Computed values

Task: estimate the r2SCAN meta-GGA result for Ti3B4C (P63/mmc).
Answer: crystal density 4.62 g/cm3, formation energy ΔEcp relative to the most competing phases 9 meV per atom, E_coh 6.88 eV atom⁻¹ and DOS at EF 0.12 per eV per atom